Relaxed structures from a DFT study of Cu on B's site in BAs (F-43m)

They can include metastable forms and reference structures, such as a clean host or a free molecule. Learned potentials proposed many of the starting structures, and made any amorphous part.

A periodic cell (As128B127Cu), relaxed in r2SCAN:
256
Lattice="-9.5691 9.5691 9.5691 9.5691 -9.5691 9.5691 9.5691 9.5691 -9.5691" pbc="T T T"
B 4.782 4.782 -4.783
B 7.175 7.176 -4.794
As 3.587 3.587 -3.581
As 13.147 3.595 -3.592
As 5.98 5.981 -3.591
As 10.76 5.986 -3.6
As 8.374 8.374 -3.602
As 5.986 10.76 -3.6
As 3.595 13.147 -3.592
B 4.794 2.396 -2.39
B 9.569 2.392 -2.391
B 14.339 2.404 -2.391
B 2.396 4.795 -2.39
B 7.182 4.789 -2.395
B 11.953 4.794 -2.397
B 4.788 7.183 -2.395
B 9.568 7.181 -2.4
B 2.392 9.569 -2.391
B 7.181 9.568 -2.4
B 4.794 11.954 -2.397
B 2.403 14.339 -2.391
As 3.605 1.204 -1.189
As 8.375 1.197 -1.195
As 13.149 1.2 -1.196
As 1.204 3.605 -1.189
As 5.99 3.598 -1.196
As 10.761 3.594 -1.198
As 3.598 5.991 -1.196
As 8.376 5.987 -1.199
As 1.197 8.375 -1.195
As 5.987 8.376 -1.199
As 3.594 10.762 -1.198
As 1.2 13.149 -1.196
Cu 0 0 0
B 4.797 0 0
B 9.569 0 0
B 14.34 0 0
B 7.183 2.397 0
B 11.955 2.397 -0.001
B 2.467 2.467 0.008
B 0 4.798 0
B 4.819 4.82 0
B 9.569 4.791 0
B 2.397 7.183 0
B 7.19 7.19 0
B 0 9.569 0
B 4.79 9.569 0
B 2.397 11.955 -0.001
B 0 14.341 0
As 8.374 -1.197 1.195
As 5.989 1.2 1.196
As 10.763 1.197 1.195
As 15.533 1.204 1.189
As 1.325 1.325 1.217
As 3.641 3.641 1.196
As 8.376 3.594 1.198
As 13.147 3.598 1.196
As 1.2 5.989 1.196
As 6.002 6.003 1.199
As 10.762 5.987 1.199
As 3.594 8.377 1.198
As 8.379 8.379 1.2
As 1.197 10.763 1.195
As 5.987 10.762 1.199
As 3.597 13.148 1.196
As 1.204 15.533 1.189
B 9.569 -2.392 2.391
B 2.417 0.011 2.38
B 7.181 0.001 2.391
B 11.957 -0.001 2.391
B 16.721 -0.011 2.38
B 0.011 2.417 2.38
B 4.799 2.404 2.391
B 9.569 2.392 2.391
B 14.343 2.396 2.39
B 2.404 4.799 2.391
B 7.184 4.794 2.397
B 11.955 4.789 2.395
B 0.001 7.181 2.391
B 4.794 7.185 2.397
B 9.57 7.181 2.4
B -2.392 9.569 2.391
B 2.392 9.569 2.391
B 7.181 9.57 2.4
B -0.001 11.957 2.391
B 4.788 11.956 2.395
B 2.396 14.344 2.39
B -0.012 16.721 2.38
As 8.373 -3.585 3.587
As 1.187 -1.187 3.554
As 5.985 -1.195 3.586
As 10.763 -1.196 3.588
As 15.529 -1.203 3.589
As -1.187 1.187 3.554
As 3.609 1.202 3.589
As 8.375 1.196 3.588
As 13.153 1.195 3.586
As 1.202 3.609 3.589
As 5.991 3.595 3.592
As 10.765 3.585 3.587
As -1.195 5.985 3.586
As 3.595 5.991 3.592
As 8.378 5.987 3.6
As -3.585 8.373 3.587
As 1.196 8.375 3.588
As 5.986 8.378 3.6
As -1.197 10.763 3.588
As 3.585 10.765 3.587
As 1.195 13.153 3.586
As -1.203 15.529 3.589
B 4.782 -4.782 4.783
B 9.568 -4.774 4.783
B 2.385 -2.385 4.765
B 7.178 -2.389 4.783
B 11.958 -2.391 4.786
B 0 0 4.765
B 4.794 0.001 4.786
B 9.569 0 4.785
B 14.343 -0.001 4.786
B -2.385 2.385 4.765
B 2.393 2.393 4.775
B 7.18 2.391 4.786
B 11.96 2.389 4.783
B -4.782 4.782 4.783
B 0.001 4.795 4.786
B 4.787 4.787 4.786
B 9.57 4.774 4.783
B -2.389 7.178 4.783
B 2.391 7.18 4.786
B 7.184 7.184 4.804
B -4.775 9.568 4.783
B 0 9.569 4.785
B 4.774 9.57 4.783
B -2.391 11.958 4.786
B 2.389 11.96 4.783
B -0.001 14.344 4.786
As 8.366 -5.96 5.98
As 5.974 -3.578 5.977
As 10.764 -3.584 5.983
As 3.582 -1.191 5.969
As 8.373 -1.194 5.981
As 13.154 -1.196 5.982
As 1.195 1.195 5.967
As 5.984 1.196 5.982
As 10.765 1.194 5.981
As -1.191 3.583 5.969
As 3.588 3.588 5.978
As 8.374 3.584 5.983
As -3.579 5.974 5.977
As 1.196 5.984 5.982
As 5.981 5.982 5.988
As 10.771 5.96 5.98
As -5.961 8.366 5.98
As -1.194 8.373 5.981
As 3.584 8.374 5.983
As 8.382 8.382 6.015
As -3.584 10.764 5.983
As 1.194 10.765 5.981
As 5.96 10.772 5.98
As -1.196 13.154 5.982
B 9.558 -7.152 7.189
B 7.165 -4.77 7.178
B 4.775 -2.384 7.172
B 9.568 -2.388 7.178
B 2.388 0.001 7.169
B 7.177 0 7.178
B 0.001 2.388 7.169
B 4.78 2.386 7.174
B 9.57 2.388 7.178
B -2.385 4.775 7.172
B 2.386 4.78 7.174
B 7.172 4.774 7.179
B -4.77 7.165 7.178
B -0.001 7.177 7.178
B 4.774 7.173 7.179
B 9.58 7.152 7.189
B -7.152 9.558 7.189
B -2.388 9.568 7.178
B 2.388 9.57 7.178
B 7.151 9.58 7.189
As 8.244 -8.244 8.352
As 5.927 -5.928 8.373
As 3.566 -3.567 8.37
As 8.369 -3.58 8.373
As 1.19 -1.19 8.369
As 5.975 -1.193 8.371
As -1.19 1.19 8.369
As 3.582 1.193 8.37
As 8.372 1.194 8.374
As -3.567 3.566 8.37
As 1.192 3.582 8.37
As 5.971 3.578 8.373
As -5.928 5.928 8.373
As -1.193 5.975 8.371
As 3.578 5.971 8.373
As 8.365 5.964 8.38
As -8.244 8.244 8.352
As -3.58 8.369 8.373
As 1.194 8.372 8.374
As 5.964 8.365 8.38
B 7.102 -7.102 9.56
B 4.749 -4.75 9.569
B 2.379 -2.379 9.569
B 7.171 -2.386 9.569
B 0 0 9.569
B 4.778 0 9.569
B -2.379 2.379 9.569
B 2.379 2.379 9.569
B 7.171 2.386 9.57
B -4.75 4.75 9.569
B 4.749 4.749 9.57
B 0 4.778 9.569
B -7.102 7.102 9.561
B 7.102 7.102 9.578
B -2.387 7.172 9.569
B 2.386 7.172 9.57
As 8.365 -5.964 10.758
As 5.971 -3.579 10.765
As 3.582 -1.193 10.768
As 8.372 -1.194 10.764
As 1.19 1.19 10.769
As 5.975 1.192 10.767
As -1.193 3.582 10.768
As 3.566 3.566 10.768
As 8.369 3.58 10.765
As 5.927 5.928 10.765
As -3.579 5.971 10.765
As 1.192 5.975 10.767
As 8.244 8.244 10.786
As -5.964 8.365 10.758
As 3.579 8.369 10.765
B 7.173 -4.775 11.959
B 4.78 -2.387 11.964
B 2.388 -0.001 11.969
B -0.001 2.388 11.969
B 4.775 2.384 11.966
B -2.387 4.78 11.964
B 2.384 4.775 11.966
B 7.165 4.77 11.96
B -4.775 7.173 11.959
B 4.77 7.165 11.96
As -5.982 5.982 13.15
As 5.982 -5.982 13.15
As 3.588 -3.588 13.16
As 1.195 -1.195 13.171
As -1.195 1.195 13.171
As 3.582 1.191 13.169
As -3.589 3.588 13.16
As 1.191 3.582 13.169
As 5.974 3.578 13.161
As 3.578 5.974 13.161
B 2.393 -2.393 14.363
B 0 0 14.373
B -2.394 2.393 14.363
B 2.385 2.385 14.374
As 1.187 1.187 15.584

A periodic cell (As128B127Cu, net moment 2 μB), relaxed in HSE06:
256
Lattice="-9.5425 9.5425 9.5425 9.5425 -9.5425 9.5425 9.5425 9.5425 -9.5425" pbc="T T T"
Cu 9.508 9.51 -9.504
B 9.514 7.105 -7.106
B 7.106 9.514 -7.107
As 13.116 5.967 -5.967
As 10.721 8.347 -5.971
As 8.347 10.722 -5.971
As 5.967 13.116 -5.967
As 8.342 5.925 -5.926
As 5.926 8.342 -5.927
B 4.768 4.769 -4.769
B 7.148 7.148 -4.759
B 11.923 7.159 -4.774
B 9.54 9.54 -4.77
B 7.159 11.923 -4.774
B 9.538 4.746 -4.746
B 4.746 9.538 -4.747
As 3.578 3.578 -3.578
As 8.35 3.563 -3.564
As 13.117 3.58 -3.58
As 5.959 5.959 -3.57
As 10.732 5.961 -3.578
As 3.564 8.35 -3.564
As 8.346 8.347 -3.578
As 5.961 10.732 -3.578
As 3.58 13.117 -3.58
B 4.778 2.388 -2.387
B 9.542 2.377 -2.377
B 14.31 2.386 -2.386
B 2.387 4.778 -2.388
B 7.158 4.768 -2.381
B 11.926 4.772 -2.385
B 4.768 7.159 -2.381
B 9.542 7.156 -2.385
B 2.377 9.542 -2.377
B 7.156 9.542 -2.385
B 4.772 11.926 -2.385
B 2.386 14.31 -2.386
As 3.59 1.198 -1.196
As 8.35 1.188 -1.188
As 13.12 1.191 -1.191
As 1.197 3.591 -1.197
As 5.969 3.581 -1.191
As 10.735 3.577 -1.191
As 3.581 5.969 -1.191
As 8.351 5.964 -1.192
As 1.188 8.35 -1.188
As 5.964 8.351 -1.192
As 3.577 10.735 -1.191
As 1.191 13.12 -1.191
B 4.775 0.002 -0.002
B 9.542 -0.001 0.001
B 14.312 -0.002 0.002
B 2.433 2.433 -0.002
B 7.158 2.385 0.001
B 11.928 2.385 0
B 0.001 4.775 -0.002
B 4.792 4.792 -0.001
B 9.543 4.771 0
B 2.385 7.159 0.001
B 7.163 7.163 0
B -0.002 9.542 0.001
B 4.771 9.543 0
B 9.541 9.541 0
B 2.385 11.928 0
B -0.003 14.311 0.002
As 3.581 -1.19 1.19
As 8.349 -1.191 1.191
As 13.119 -1.196 1.196
As 5.966 1.194 1.194
As 10.736 1.191 1.192
As 15.511 1.179 1.196
As -1.19 3.581 1.19
As 3.613 3.613 1.194
As 8.351 3.578 1.193
As 13.121 3.576 1.193
As 1.194 5.967 1.194
As 5.976 5.976 1.194
As 10.735 5.963 1.192
As -1.191 8.35 1.191
As 3.578 8.351 1.193
As 8.352 8.352 1.193
As 1.191 10.736 1.192
As 5.963 10.735 1.192
As -1.196 13.119 1.196
As 3.576 13.121 1.193
As 1.179 15.51 1.196
As 1.312 1.313 1.256
B 4.771 -2.385 2.385
B 9.542 -2.38 2.38
B 14.301 -2.395 2.394
B 2.402 0.001 2.4
B 7.157 0 2.386
B 11.927 -0.001 2.386
B 0.001 2.403 2.4
B 4.776 2.39 2.387
B 9.542 2.383 2.383
B 14.315 2.381 2.383
B -2.385 4.772 2.385
B 2.389 4.777 2.387
B 7.159 4.773 2.385
B 11.928 4.769 2.384
B 0 7.158 2.386
B 4.773 7.159 2.385
B 9.543 7.156 2.385
B -2.38 9.542 2.38
B 2.382 9.542 2.383
B 7.156 9.543 2.385
B -0.001 11.927 2.386
B 4.769 11.928 2.384
B -2.395 14.301 2.394
B 2.381 14.315 2.383
As 8.349 -3.567 3.567
As 13.111 -3.583 3.583
As 5.964 -1.191 3.578
As 10.734 -1.192 3.578
As 3.594 1.197 3.594
As 8.35 1.193 3.579
As 13.12 1.189 3.581
As 1.197 3.595 3.594
As 5.969 3.582 3.582
As 10.736 3.573 3.574
As -1.192 5.965 3.579
As 3.581 5.969 3.582
As 8.351 5.964 3.578
As -3.568 8.349 3.568
As 1.193 8.35 3.579
As 5.964 8.351 3.578
As -1.192 10.734 3.578
As 3.573 10.736 3.574
As -3.584 13.111 3.583
As 1.189 13.119 3.581
B 4.768 -4.77 4.77
B 9.543 -4.752 4.752
B 7.157 -2.383 4.769
B 11.923 -2.384 4.774
B 4.781 -0.002 4.781
B 9.542 0 4.772
B 2.386 2.386 4.775
B 7.158 2.385 4.773
B 11.927 2.384 4.77
B -4.77 4.769 4.77
B -0.002 4.781 4.781
B 4.773 4.773 4.774
B 9.54 4.761 4.762
B -2.384 7.157 4.769
B 2.385 7.159 4.774
B 7.158 7.158 4.772
B -4.752 9.543 4.752
B 0 9.542 4.772
B 4.761 9.541 4.762
B -2.384 11.923 4.774
B 2.384 11.927 4.771
As 8.348 -5.931 5.932
As 10.739 5.948 5.948
As -5.932 8.348 5.933
As 5.948 10.739 5.948
As 5.96 -3.574 5.961
As 10.733 -3.574 5.962
As 3.576 -1.193 5.963
As 8.349 -1.192 5.964
As 1.191 1.191 5.964
As 5.968 1.194 5.97
As 10.734 1.192 5.966
As -1.193 3.576 5.963
As 3.58 3.58 5.968
As 8.35 3.578 5.966
As -3.574 5.96 5.961
As 1.193 5.969 5.97
As 5.966 5.967 5.969
As -1.192 8.349 5.964
As 3.578 8.35 5.966
As 8.352 8.352 5.962
As -3.574 10.733 5.962
As 1.192 10.734 5.966
B 9.545 -7.113 7.114
B 9.541 7.141 7.142
B -7.114 9.546 7.115
B 7.141 9.542 7.142
B 7.155 -4.766 7.153
B 4.768 -2.384 7.157
B 9.541 -2.384 7.157
B 2.384 0 7.156
B 7.159 0 7.16
B 0 2.385 7.156
B 4.771 2.384 7.158
B 9.542 2.385 7.158
B -2.384 4.769 7.157
B 2.384 4.772 7.158
B 7.158 4.772 7.162
B -4.767 7.156 7.154
B -0.001 7.159 7.16
B 4.772 7.159 7.162
B -2.384 9.541 7.157
B 2.385 9.542 7.158
As 8.283 -8.232 8.234
As -8.233 8.282 8.234
As 5.947 -5.947 8.346
As 3.572 -3.574 8.349
As 8.348 -3.576 8.349
As 1.191 -1.192 8.349
As 5.963 -1.192 8.349
As -1.193 1.191 8.349
As 3.576 1.191 8.35
As -3.574 3.572 8.348
As 1.191 3.576 8.35
As -5.948 5.947 8.346
As -1.193 5.963 8.349
As -3.576 8.348 8.349
As 8.35 1.193 8.351
As 5.96 3.577 8.353
As 3.577 5.961 8.353
As 8.345 5.967 8.363
As 1.193 8.35 8.351
As 5.968 8.346 8.363
B 7.141 -7.14 9.543
B 4.761 -4.761 9.544
B 2.382 -2.383 9.543
B 7.156 -2.385 9.542
B 4.77 -0.001 9.542
B -2.383 2.382 9.543
B 2.376 2.376 9.542
B 7.156 2.384 9.543
B 4.745 4.745 9.547
B -4.762 4.761 9.544
B -0.001 4.771 9.542
B -7.14 7.141 9.543
B -2.385 7.156 9.542
B 2.384 7.156 9.543
B 7.102 7.102 9.571
As 5.963 -3.578 10.734
As 3.578 -1.193 10.734
As 1.188 1.188 10.735
As 5.964 1.191 10.734
As -1.193 3.578 10.734
As 3.562 3.562 10.735
As 5.924 5.924 10.742
As -3.578 5.964 10.734
As 1.191 5.964 10.734
As 8.228 8.226 10.851
B 4.773 -2.385 11.926
B 2.385 -0.002 11.927
B -0.002 2.385 11.927
B 4.768 2.381 11.927
B -2.385 4.773 11.926
B 2.381 4.768 11.927
As 3.581 -3.582 13.117
As 1.193 -1.194 13.119
As -1.194 1.194 13.119
As 3.58 1.19 13.117
As -3.582 3.581 13.117
As 1.19 3.58 13.117
B 2.389 -2.387 14.309
B 0.001 0.001 14.311
B -2.387 2.389 14.309
B 2.387 2.387 14.308
As 1.196 1.197 15.496

A periodic cell (As128B127Cu), relaxed in HSE06:
256
Lattice="-9.5425 9.5425 9.5425 9.5425 -9.5425 9.5425 9.5425 9.5425 -9.5425" pbc="T T T"
B 4.768 4.769 -4.77
B 7.155 7.156 -4.782
As 3.577 3.578 -3.571
As 8.349 3.575 -3.577
As 13.11 3.585 -3.582
As 5.964 5.965 -3.582
As 10.73 5.97 -3.591
As 8.35 8.351 -3.592
As 5.97 10.73 -3.591
As 3.585 13.111 -3.582
B 4.782 2.39 -2.384
B 9.542 2.386 -2.384
B 14.298 2.398 -2.383
B 2.39 4.783 -2.384
B 7.162 4.776 -2.389
B 11.919 4.781 -2.391
B 4.775 7.163 -2.389
B 9.541 7.162 -2.394
B 2.385 9.543 -2.384
B 7.161 9.541 -2.394
B 4.781 11.92 -2.391
B 2.397 14.298 -2.383
As 3.597 1.202 -1.186
As 8.351 1.194 -1.191
As 13.111 1.197 -1.192
As 1.201 3.598 -1.186
As 5.974 3.588 -1.192
As 10.731 3.585 -1.195
As 3.588 5.975 -1.192
As 8.353 5.971 -1.196
As 1.193 8.352 -1.191
As 5.97 8.353 -1.196
As 3.584 10.732 -1.195
As 1.196 13.111 -1.192
Cu -0.001 0 0
B 4.785 0 0
B 9.542 0 0
B 14.299 0 0
B 7.163 2.391 0.001
B 11.921 2.391 0
B 2.467 2.468 0.002
B -0.001 4.785 0
B 4.808 4.809 -0.001
B 9.542 4.778 0
B 2.391 7.163 0.001
B 7.17 7.171 0
B -0.001 9.542 0
B 4.777 9.542 0
B 2.391 11.922 0
B -0.001 14.3 0
As 8.351 -1.194 1.192
As 5.973 1.197 1.193
As 10.733 1.194 1.192
As 15.487 1.202 1.187
As 1.333 1.333 1.212
As 3.634 3.635 1.193
As 8.353 3.585 1.195
As 13.109 3.588 1.193
As 1.196 5.973 1.193
As 5.987 5.987 1.196
As 10.731 5.971 1.197
As 3.584 8.353 1.195
As 8.355 8.356 1.198
As 1.193 10.733 1.192
As 5.97 10.731 1.197
As 3.588 13.11 1.193
As 1.201 15.487 1.187
B 9.542 -2.386 2.385
B 2.41 0.01 2.371
B 7.161 0.001 2.385
B 11.923 -0.001 2.385
B 16.673 -0.01 2.371
B 0.009 2.411 2.371
B 4.786 2.398 2.384
B 9.542 2.386 2.385
B 14.302 2.39 2.384
B 2.397 4.787 2.384
B 7.164 4.781 2.391
B 11.921 4.776 2.39
B 0 7.161 2.385
B 4.781 7.165 2.391
B 9.543 7.162 2.395
B -2.386 9.543 2.385
B 2.385 9.542 2.385
B 7.161 9.543 2.395
B -0.001 11.923 2.385
B 4.775 11.922 2.39
B 2.39 14.302 2.384
B -0.011 16.674 2.371
As 1.183 -1.183 3.542
As -1.184 1.183 3.542
As 8.349 -3.576 3.578
As 5.969 -1.192 3.577
As 10.733 -1.193 3.579
As 15.486 -1.199 3.578
As 3.598 1.199 3.578
As 8.351 1.193 3.579
As 13.115 1.192 3.577
As 1.199 3.598 3.578
As 5.974 3.585 3.583
As 10.734 3.575 3.578
As -1.193 5.969 3.577
As 3.584 5.974 3.583
As 8.354 5.97 3.591
As -3.576 8.35 3.578
As 1.192 8.352 3.579
As 5.97 8.355 3.591
As -1.194 10.733 3.579
As 3.575 10.735 3.578
As 1.192 13.116 3.577
As -1.2 15.486 3.578
B 2.377 -2.378 4.75
B -2.378 2.378 4.75
B 4.768 -4.769 4.77
B 9.541 -4.762 4.771
B 7.158 -2.383 4.771
B 11.924 -2.384 4.772
B -0.001 0 4.751
B 4.78 0.001 4.772
B 9.542 0 4.772
B 14.303 -0.001 4.772
B 2.386 2.387 4.761
B 7.159 2.384 4.772
B 11.926 2.382 4.771
B -4.769 4.769 4.77
B 0 4.781 4.772
B 4.773 4.774 4.773
B 9.543 4.762 4.771
B -2.383 7.158 4.771
B 2.384 7.16 4.772
B 7.164 7.165 4.793
B -4.762 9.542 4.771
B -0.001 9.542 4.772
B 4.761 9.543 4.771
B -2.385 11.925 4.772
B 2.382 11.927 4.771
B -0.001 14.304 4.772
As 8.343 -5.944 5.965
As 5.957 -3.568 5.961
As 10.734 -3.573 5.966
As 3.571 -1.188 5.952
As 8.349 -1.191 5.965
As 13.117 -1.193 5.965
As 1.191 1.192 5.95
As 5.966 1.192 5.965
As 10.735 1.191 5.965
As -1.188 3.572 5.952
As 3.577 3.578 5.961
As 8.35 3.573 5.966
As 10.741 5.944 5.965
As -3.569 5.957 5.961
As 1.192 5.967 5.965
As 5.964 5.964 5.972
As -5.945 8.343 5.965
As -1.191 8.35 5.965
As 3.572 8.35 5.966
As 8.359 8.359 6.001
As -3.574 10.735 5.966
As 1.19 10.735 5.965
As 5.943 10.742 5.965
B 2.38 0.001 7.148
B 0 2.381 7.148
B 9.532 -7.132 7.172
B 7.144 -4.756 7.16
B 4.761 -2.377 7.152
B 9.541 -2.381 7.158
B 7.156 0 7.158
B 4.766 2.379 7.154
B 9.543 2.381 7.158
B -2.378 4.761 7.152
B 2.379 4.766 7.154
B 7.151 4.76 7.159
B -4.757 7.145 7.16
B 9.552 7.131 7.172
B -0.001 7.157 7.158
B 4.759 7.152 7.159
B -7.132 9.533 7.172
B -2.382 9.542 7.158
B 2.38 9.543 7.158
B 7.131 9.552 7.172
As 8.208 -8.209 8.331
As 3.555 -3.555 8.347
As 1.186 -1.186 8.345
As 5.957 -1.189 8.348
As -1.187 1.186 8.345
As 3.571 1.189 8.347
As -3.556 3.555 8.347
As 1.188 3.571 8.347
As -1.19 5.958 8.348
As -8.21 8.209 8.331
As 5.907 -5.908 8.35
As 8.345 -3.569 8.35
As 8.348 1.191 8.351
As 5.953 3.567 8.35
As -5.908 5.908 8.35
As 8.34 5.945 8.357
As 3.567 5.954 8.35
As -3.57 8.346 8.35
As 1.19 8.348 8.351
As 5.944 8.341 8.357
B 7.074 -7.075 9.541
B 4.733 -4.734 9.544
B 2.371 -2.372 9.543
B 7.151 -2.379 9.543
B -0.001 0 9.543
B 4.764 0 9.543
B -2.372 2.372 9.543
B 2.371 2.372 9.543
B 7.151 2.379 9.543
B -4.735 4.734 9.544
B 4.733 4.734 9.542
B -0.001 4.765 9.543
B -7.076 7.075 9.541
B 7.074 7.075 9.545
B -2.38 7.151 9.543
B 2.379 7.151 9.543
As 8.34 -5.945 10.729
As 5.953 -3.568 10.736
As 3.571 -1.189 10.739
As 8.348 -1.191 10.735
As 1.186 1.186 10.74
As 5.957 1.189 10.738
As -1.19 3.571 10.739
As 3.555 3.555 10.739
As 8.345 3.569 10.735
As 5.907 5.908 10.736
As -3.568 5.954 10.736
As 1.189 5.958 10.738
As -5.945 8.341 10.729
As 3.568 8.346 10.735
As 8.208 8.209 10.755
B 7.151 -4.76 11.927
B 4.766 -2.379 11.932
B 2.38 -0.001 11.937
B -0.002 2.381 11.937
B 4.761 2.377 11.934
B -2.38 4.766 11.932
B 2.377 4.761 11.934
B 7.144 4.756 11.926
B 4.755 7.145 11.926
B -4.76 7.152 11.927
As 5.964 -5.965 13.114
As 3.577 -3.578 13.125
As 1.191 -1.192 13.136
As -1.192 1.192 13.136
As 3.571 1.188 13.134
As -3.579 3.578 13.125
As 1.187 3.572 13.134
As 5.957 3.568 13.125
As -5.965 5.964 13.114
As 3.568 5.957 13.125
B 2.386 -2.387 14.325
B -0.001 0 14.335
B -2.387 2.387 14.325
B 2.377 2.378 14.336
As 1.183 1.183 15.543
